{"formula": "IrNiTiSc", "sg": "F-43m, No. 216", "xc": "r²SCAN", "average Bader charge of Sc [e]": 1.57, "average Bader charge of Ti [e]": 1.45, "average Bader charge of Ni [e]": -0.79, "average Bader charge of Ir [e]": -2.23}
{"formula": "C13H15Cl2NO", "sg": "P21, No. 4", "xc": "r²SCAN+rVV10", "formation energy [eV atom⁻¹]": -0.14}
{"formula": "La2YAg2Al7", "sg": "R-3m", "xc": "r²SCAN", "electron occupation of the 5d subshell per lanthanum atom": 2.5, "lanthanum 5d band centre (filled states only, Fermi level at zero) [eV]": -2.05, "electron occupation of the 4f subshell per lanthanum atom": 0.2, "lanthanum 4f band centre (filled states only, Fermi level at zero) [eV]": -1.37, "electron occupation of the 4d subshell per yttrium atom": 2.0, "yttrium 4d band centre (filled states only, Fermi level at zero) [eV]": -2.06}
{"formula": "AlIrZr2", "sg": "P21/m, No. 11", "xc": "r²SCAN", "principal component of the electric field gradient at the aluminum site [×10²¹ V/m²]": 3.19, "quadrupole asymmetry parameter for aluminum": 0.06, "magnitude of e²qQ/h at the Al site [MHz]": 11.3, "highest pure quadrupole resonance frequency of aluminum [MHz]": 3.40}
{"formula": "MgNa6Br6Cl2", "sg": "Fm-3m, No. 225", "xc": "r²SCAN+rVV10", "electron effective mass [m_0]": 0.35}
{"formula": "Cu3Ni", "sg": "Cmmm, No. 65", "xc": "r²SCAN", "ε2 at 3 eV excluding the intraband (Drude) term": 9.1, "ε2 at 5 eV excluding the intraband (Drude) term": 4.9}
{"formula": "TiNb2Ge2", "sg": "P4/mbm", "xc": "r²SCAN", "free-carrier plasma frequency [eV]": 2.25, "RMS Fermi velocity [×10⁵ m/s]": 3.42, "electrical resistivity times electron MFP [×10⁻¹⁶ Ω m²]": 35.4, "smallest principal plasma frequency [eV]": 2.11, "largest intraband plasma frequency [eV]": 2.52, "resistivity–mean free path product along the best axis [×10⁻¹⁶ Ω m²]": 28.3}
{"formula": "SrZrP2O8", "sg": "P-1, No. 2", "xc": "r²SCAN", "⟨V_Bader⟩(Sr) [Å3]": 17.6, "⟨V_Bader⟩(Zr) [Å3]": 9.9, "⟨V_Bader⟩(P) [Å3]": 2.8, "⟨V_Bader⟩(O) [Å3]": 15.5}
{"formula": "GaLaBa2S5", "sg": "Cmc21, No. 36", "xc": "r²SCAN+rVV10", "bulk elastic modulus [GPa]": 44}
{"formula": "Rb3LiPa2Te6", "sg": "C2/m", "xc": "r²SCAN+rVV10", "electron DOS mass mde [m_0]": 17, "NC (300 K) [cm⁻³]": 1.8e+21, "splitting between the lowest CB and the next like-spin CB [eV]": 0.00, "DOS effective mass m*_DOS (holes) [m_0]": 28, "effective valence band density of states (300 K) [cm⁻³]": 3.7e+21, "spacing between the uppermost valence band and the next one of like spin [eV]": 1.15}
{"formula": "Co2Ca2Si2C", "sg": "C2/m, No. 12", "xc": "r²SCAN", "C46 [GPa]": 4.6}
{"formula": "C13H9NO5", "sg": "P-1", "xc": "r²SCAN+rVV10", "hole eff. mass (9° from [11−1]) [m_0]": 9.0, "hole eff. mass (16° from [1−11]) [m_0]": 17}
{"formula": "Zn2Pd7Sr3", "sg": "R-3m, No. 166", "xc": "r²SCAN", "R at λ = 450 nm [%]": 52, "R at λ = 550 nm [%]": 56, "R at λ = 633 nm [%]": 59, "R at λ = 650 nm [%]": 58}
{"formula": "RhLaGe", "sg": "P21/c, No. 14", "xc": "r²SCAN", "average Bader charge of La [e]": 1.47, "average Bader charge of Rh [e]": -1.04, "average Bader charge of Ge [e]": -0.44}
{"formula": "RhCo2CsCl8", "sg": "R-3, No. 148", "xc": "r²SCAN+U+rVV10", "effective valence band density of states (300 K) [cm⁻³]": 7.9e+20, "spacing between the uppermost valence band and the next one of like spin [eV]": 0.01, "splitting between the highest spin-up and highest spin-down valence states [eV]": 0.02}
{"formula": "TiPt2S6", "sg": "C2/m, No. 12", "xc": "r²SCAN+rVV10 shifted to the HSE06 gap", "static index of refraction (electronic only)": 3.38, "high-frequency dielectric constant ε∞": 11.5, "RI at 589 nm": 3.63, "birefringence in the long-wavelength limit": 0.789, "Δn at 589 nm": 1.786, "energy at which direct absorption first reaches 1 per micrometre [eV]": 1.66}